BaMg5Tl2 (Immm) (partner: sapphire(0001)) was studied in r²SCAN, where its work of adhesion to sapphire(0001) by r2SCAN equals 1.56 J/m² and its wetting ratio with sapphire(0001) by r2SCAN equals 1.07.
Within r²SCAN, MoNiP (P-62m) is found to have a work of adhesion to sapphire(0001) by r2SCAN of 1.14 J/m².